DFT results

reactant complex of the gas-phase insertion Al(CH3CH(CH3)O)(CH3)2 + GeH2 → Al(CH3CH(CH3)O)(GeH2CH3)(CH3), singlet | r²SCAN-D4//ωB97X-D3(BJ) (remark: not checked against measurements) | enthalpy at 298 K relative to the separated reactants: -161.2 kJ/mol
intermediate species in the gas-phase formation of Ga(SiHClCH3)(CH3)2 from Ga(CH3)3 and SiHCl via insertion, singlet, whose only reacting bonds are the old Ga-C and the new Si-C, off the path | PBE0-D3(BJ)//ωB97X-D3(BJ) (remark: not checked against measurements) | enthalpy at 298 K relative to the separated reactants: -86.2 kJ/mol